{"compound": "Si2Ti", "space_group": "No. 70", "system": "unsupported 1.24-nm-thick nanosheet with (010) faces, made, a < b < c, 18 atomic layers thick, both surfaces Si-terminated and cut 0.72 Å above the next Ti layer, ordered Cl adlayer of 4.9 atoms/nm² on the top surface, transport along [100] at 300 K", "method": "RPBE on rescaled r2SCAN geometries", "remark": "not checked against measurements", "ballistic conductance per unit width [G₀/nm]": 7.23, "ballistic conductance per unit cross-sectional area [×10¹⁵ S/m²]": 0.449, "Sharvin conductance per unit area relative to the bulk value": 0.679, "CRTA conductivity divided by the bulk value at identical τ": 0.459, "fraction of the adsorbate-free film's ballistic conductance along the same lattice direction": 0.784}